IrAsTe4 in P2/m, No. 10
functional: HSE
bandgap calculated with spin–orbit coupling (SOC): 0.00 eV